Computed values

r2SCAN+rVV10 gives the band of the bend of CH bonded to two C and Ru (mixed with the Si-O stretch of OH bonded to Ru and Si; the 5th highest in wavenumber of 5 such; 7 modes per cell) at the reacting site before the step O-Ru(C5H5)* + HCOOH → O-Ru(O2CH)* + CpH (earlier: RuCp2 binds at O-H and loses Cp as CpH) on hydroxylated (101) face of α-cristobalite SiO2 with 4.9 OH nm⁻² present as single silanols (1.6 nm² cell) (remark: not checked against measurements) an IIR per cell (E ⊥ surface) of 74 km/mol.